Simulation summary

Q: What does r2SCAN + transition-state theory give for H_i defect in amorphous Ga-Zn oxide, cation ratio Ga:Zn = 1:2 (156-atom sample no. 4) (remark: a learned potential made the glass; the activation energy is too high, to judge by measurements)?
A: The common logarithm of the defect's effective diffusion coefficient in cm² s⁻¹, 100 °C, E_F = E_C, trapping at charge -1 included is -18.2, the common logarithm of the defect's effective diffusion coefficient in cm² s⁻¹, 200 °C, E_F = E_C, trapping at charge -1 included is -14.6, the common logarithm of the defect's effective diffusion coefficient in cm² s⁻¹, 300 °C, E_F = E_C, trapping at charge -1 included is -12.3 and the common logarithm of the defect's effective diffusion coefficient in cm² s⁻¹, 400 °C, E_F = E_C, trapping at charge -1 included is -10.6.

Q: What does CCSD(T)//PBE0-D3(BJ) give for the gas-phase reaction NbBr5 + H2O → NbBr4(OH) + HBr (remark: not checked against measurements; the barrier from the reactants' complex may be much higher)?
A: The apparent enthalpy barrier of the single step at 298 K, relative to infinitely separated reactants is 20.2 kJ/mol.

Task: estimate the RPBE + Boltzmann transport with electron-phonon scattering result for ZrTi₂O in Cmmm, No. 65 (axes c < a < b) (remark: the same calculation in r2SCAN missed its lab check).
Answer: ρ_ph along the a axis at 295 K 25.9 μΩ-cm, ρ_b(295 K), phonon-limited 35.8 μΩ-cm, electrical resistivity due to phonon scattering at 295 K, current along c 43.4 μΩ-cm, phonon-limited ρ (295 K, from direction-averaged σ) 33.5 μΩ-cm and λ_mfp at 295 K, from ρλ/ρ_e-ph 4.45 nm

Q: What does rev-vdW-DF2 give for P_ad on CoSi₂(111) (Si termination) (2.0 P atoms/nm², most stable site)?
A: The smallest of the three phosphorus vibration frequencies in the rigid-lattice approximation is 175 cm⁻¹, the wavenumber ν̃ of the second highest of three localised phosphorus vibrations in a static lattice is 178 cm⁻¹ and the P local vibrational mode (LVM) frequency, highest of three, host frozen is 299 cm⁻¹.